Computed values

ZB Al0.67Sc0.33N containing 2.08% magnesium and 2.08% silicon (cation basis), zero external stress, random alloy modelled by one Al30Sc16SiMgN48 SQS
functional: DFT-PBEsol
remark: not checked against measurements
cell parameter a: 4.534 angstrom